Computed values

[DFT (PBEsol)] MgCdZn2Te4 (space group Pm): me* = 0.10 m_e
[DFT (PBEsol)] Cu2NiSn (space group Amm2, No. 38), -2.4% uniaxial strain parallel to [010]: D(E) averaged from about 0.2 eV below to about 0.2 eV above EF = 0.436 states/eV per atom, E_strained − E_unstrained = 3.449 meV per atom, σ (uniaxial, tension positive) = -3.501 GPa